First-principles data

Calculations on Tc on Si's site in β-Si3N4 (P63/m) (charge +2, spin 1/2, about Cs symmetry, nucleus: Tc with 4 N at 1.82 to 1.85 Å, part of the defect and with the most spin) with r²SCAN on HSE06 geometries (remark: transition-metal guests' couplings missed their lab check; the orbital term is left out, and may be large) yield a ⁹⁹Tc Fermi-contact hyperfine constant of -244 MHz and a ⁹⁹Tc dipolar hyperfine constant b (A∥ = a + 2b) of 96.9 MHz.

Calculations on a technetium-on-zirconium substitution in monoclinic ZrO2 (charge +2, spin 1/2, about C1 symmetry, nucleus: Tc with 7 O at 1.81 to 2.34 Å, part of the defect and with the most spin) with PBEsol on HSE06 geometries (remark: transition-metal guests' couplings missed their lab check; the orbital term is left out, and may be large) yield a ⁹⁹Tc Fermi-contact hyperfine constant of -195 MHz and a ⁹⁹Tc dipolar hyperfine constant b (A∥ = a + 2b) of 123 MHz.